Within PBE+D3(BJ), Si_{Al} (site 3 of 4) in Al4TeSeS2 [P3m1] (on 1 of 16 sublattice sites) is found to have a lattice parameter along the a axis of 3.727 angstrom, a c of 16.06 angstrom, a ⟨dNN⟩ (dopant site, 4-fold coordination) of 2.339 angstrom and a change in average atomic volume of -0.688 %.

Ge_{In} in InAl2N3 [Cmc2_1] (on 1 of 6 sublattice sites) was studied in GGA-PBE, where its lattice parameter along the a axis equals 9.790 angstrom, its b equals 5.636 angstrom, its c equals 5.247 angstrom, its ⟨dNN⟩ (dopant site, 4-fold coordination) equals 1.983 angstrom and its change in average atomic volume equals -0.770 %.

Ga_{Zn} (site 2 of 5) in HgZn5SeTe5 [P3m1] (on 1 of 15 sublattice sites) was studied in GGA-PBEsol, where its lattice parameter along the a axis equals 4.300 angstrom, its c equals 21.18 angstrom, its ⟨dNN⟩ (dopant site, 4-fold coordination) equals 2.700 angstrom and its change in average atomic volume equals 0.973 %.

Within r²SCAN, hafnium(IV) selenide (HfSe2) [P2_1/c] is found to have a lattice parameter along the a axis of 6.389 angstrom, a b of 6.682 angstrom, a c of 6.634 angstrom, a ρ of 7.986 g/cm^3, a mean nearest-neighbor separation of 2.663 angstrom and a β (conventional cell) of 98.90 deg. When HfSe2 (P-3m1) is measured, the density is 7.46 g/cm³.

A slab model of the (110) surface of YPbPS (approximately 12 Å thick, indexed in the unit cell of the ordered structure) was studied in GGA-PBE, where its lattice parameter along the a axis equals 5.806 angstrom, its b equals 5.835 angstrom, its mean nearest-neighbor separation equals 2.817 angstrom and its vertical distance between the top and bottom atoms equals 8.872 angstrom.

Ge4SSe3 [Pm] was studied in rev-vdW-DF2, where its lattice parameter along the a axis equals 4.372 angstrom, its b equals 3.840 angstrom, its c equals 10.88 angstrom and its β (conventional cell) equals 90.36 deg.

Within r²SCAN, Mg5Hg3 [P6_3/mcm] is found to have a lattice parameter along the a axis of 8.262 angstrom and a c of 5.805 angstrom. As measured, it has a = 8.26 Å (Mn5Si3 type).

Pd2GeSi [Pmn2_1] was studied in GGA-PBE, where its lattice parameter along the a axis equals 3.463 angstrom, its b equals 5.823 angstrom and its c equals 6.273 angstrom.

InAlN2 [Cm] was studied in r²SCAN, where its lattice parameter along the a axis equals 12.19 angstrom, its b equals 3.306 angstrom, its c equals 7.921 angstrom and its β (conventional cell) equals 105.1 deg.

In2AlP2Sb [Imm2] was studied in GGA-PBEsol, where its lattice parameter along the a axis equals 4.191 angstrom, its b equals 4.235 angstrom, its c equals 17.87 angstrom, its ρ equals 4.610 g/cm^3, its mean nearest-neighbor separation equals 2.527 angstrom and its min. internuclear distance equals 2.433 angstrom.

Within r²SCAN, rutile-type manganese difluoride is found to have a lattice parameter along the a axis of 4.867 angstrom and a c of 3.294 angstrom. In experiments on MnF2 (P42/mnm), a = 4.87, c = 3.28 Å (rutile).

Within GGA-PBEsol, Cd substituting for Na in NaGaS2 [I-42d] (1 in 8) is found to have a lattice parameter along the a axis of 6.334 angstrom, a c of 9.132 angstrom, a ⟨dNN⟩ (dopant site, 4-fold coordination) of 2.669 angstrom and a change in average atomic volume of 0.321 %.

Within GGA-PBEsol, Ni_{Li} in lithium indate (LiInO2) [I4_1/amd] (biaxial ε∥ = +1.2% on (001), 10% Ni) is found to have a lattice parameter along the a axis of 4.391 angstrom, a c of 9.163 angstrom, a ⟨dNN⟩ (dopant site, 6-fold coordination) of 2.222 angstrom and a change in average atomic volume of 1.191 %.

Within GGA-PBEsol, GaBP2 [P3m1] is found to have a lattice parameter along the a axis of 3.488 angstrom and a c of 5.907 angstrom.

Within r²SCAN, SnGe2SiO8 [Pmmn] is found to have a lattice parameter along the a axis of 6.234 angstrom, a b of 6.354 angstrom, a c of 5.836 angstrom, a ρ of 6.035 g/cm^3, a mean nearest-neighbor separation of 1.846 angstrom and a mean separation ⟨d⟩ between tin and its 6 closest neighbors of 2.015 angstrom.

Within GGA-PBEsol, Sn_{Al} in Al2Cu [P-3m1] (on 1 of 18 sublattice sites) is found to have a lattice parameter along the a axis of 2.888 angstrom, a c of 6.134 angstrom, a ⟨dNN⟩ (dopant site, 12-fold coordination) of 2.877 angstrom and a change in average atomic volume of 2.649 %.

In2Ga2Se3Te [P3m1] was studied in PBE+D3(BJ), where its lattice parameter along the a axis equals 3.966 angstrom and its c equals 16.57 angstrom.

Li_{Mg} (site 2 of 2) in Mg2CdZn3O6 [Cm] (on 1 of 6 sublattice sites) was studied in r²SCAN, where its lattice parameter along the a axis equals 11.95 angstrom, its b equals 3.287 angstrom, its c equals 7.804 angstrom, its ⟨dNN⟩ (dopant site, 4-fold coordination) equals 1.981 angstrom and its change in average atomic volume equals -0.914 %.

Within r²SCAN, Cd_{Ga} in GaAlNP [Pmm2] (on 1 of 8 sublattice sites) is found to have a lattice parameter along the a axis of 3.422 angstrom, a b of 3.572 angstrom, a c of 5.019 angstrom, a ⟨dNN⟩ (dopant site, 4-fold coordination) of 2.379 angstrom and a change in average atomic volume of 1.422 %.

Tl3VSe4 [I-43m] was studied in GGA-PBEsol, where its lattice parameter along the a axis equals 7.648 angstrom, its ρ equals 7.274 g/cm^3, its mean nearest-neighbor separation equals 2.593 angstrom and its average Se nearest-neighbor distance equals 2.274 angstrom.

Sb substituting for Te in Cd2SeTe [P-4m2] (12.5% Sb) was studied in GGA-PBEsol, where its lattice parameter along the a axis equals 4.444 angstrom, its c equals 6.296 angstrom, its ⟨dNN⟩ (dopant site, 4-fold coordination) equals 2.732 angstrom and its change in average atomic volume equals -0.201 %.

Ti_{Al} (site 1 of 5) in Al5P3As2 [R3m] (on 1 of 15 sublattice sites) was studied in r²SCAN, where its lattice parameter along the a axis equals 3.931 angstrom, its c equals 48.34 angstrom, its ⟨dNN⟩ (dopant site, 4-fold coordination) equals 2.471 angstrom and its change in average atomic volume equals 0.734 %.

F_{O} (site 2 of 3) in lead zirconate titanate 50/50 (Pb2ZrTiO6) [I4mm] (dopant: F, 8.33%) was studied in r²SCAN, where its lattice parameter along the a axis equals 5.737 angstrom, its c equals 8.405 angstrom, its ⟨dNN⟩ (dopant site, 2-fold coordination) equals 2.221 angstrom and its change in average atomic volume equals 1.978 %.

elemental selenium (Se) [Pbam] was studied in GGA-PBEsol, where its lattice parameter along the a axis equals 4.070 angstrom, its b equals 7.900 angstrom and its c equals 2.775 angstrom.